Computed values

rev-vdW-DF2 predicts that SiClN(C(CH3)(NCH3))(CH3) adsorbed on Sc/Si-terminated ScSi(010) (axes c < a < b) (remark: the program warned about an electronic state; some starts fell apart, so it may be short-lived) has a C-C bond length within the adsorbate of 1.53 Å, a N-Si bond length within the adsorbate of 1.77 Å and a Si-Cl bond length within the adsorbate of 2.51 Å.